Computed values

When a surface O atom (bonded to Si, and to C of the adsorbate; 2.2 Å below the adsorbate-free surface's top heavy atom) beside reacted MeCHO (inserted into a surface Si-O bond) on SiO₂ (amorphous, 4.1 surface OH per nm²) (at a coverage of 0.69/nm²) is calculated with PBEsol ΔSCF on r2SCAN+rVV10 geometries (remark: its lab check passed, but had no case like this; one small patch, and a learned potential made the glass; the surface is metastable, as it has a lower form; other products may be lower), the O 1s core-level binding energy (CLBE, from the surface's pre-adsorption vacuum level, aligned to one measured peak) is 538.18 eV and the ΔBE(O 1s) vs. the substrate peak is 0.02 eV.
We ran PBEsol ΔSCF on r2SCAN+rVV10 geometries on an O atom (bonded to C, and to Hf of the surface; one of 2 alike) of intact adsorbed CO2 on bare monoclinic-phase HfO₂ (1̄11) substrate (at a coverage of 0.76/nm²) (remark: its lab check passed, but had no case like this) and found that its O 1s core-level binding energy (CLBE, from the surface's pre-adsorption vacuum level, aligned to one measured peak) is 536.78 eV and its ΔBE(O 1s) vs. the substrate peak is 1.13 eV.